Simulation summary

formula, system, functional, distance between the tungsten solute and its closest copper neighbor [Å], distance between the tungsten solute and its closest aluminum neighbor [Å], site volume of the W solute from Voronoi tessellation [Å³]
W substituting for Cu at the (211) twin boundary in θ-CuAl2, "most stable site, one solute atom per 0.74 nm²", r2SCAN, 2.49, 2.53, 13.5